Computed values

oxygen vacancy near the a-HfO2/a-In2O3 interface, distance to interface 1 = 0.0 Å, in a-HfO2, nearest neighbors 3 × Hf, 1 × In by HISS (remark: one site in one model; shallow levels aren't counted; a lower structure may be missing) -> stable charge across the gap of amorphous In2O3 2 e